Calculated properties

* Tl2Pb2Te3 [R-3m], start: HSE06: G0W0@HSE06 with spin-orbit coupling classification margin from one-shot GW 0.36 eV, E_inv (G0W0, negative for inverted bands) 0.36 eV
* rhombohedral arsenic tritelluride, start: HSE06: G0W0@HSE06 with spin-orbit coupling classification margin from one-shot GW 0.23 eV, E_inv (G0W0, negative for inverted bands) 0.23 eV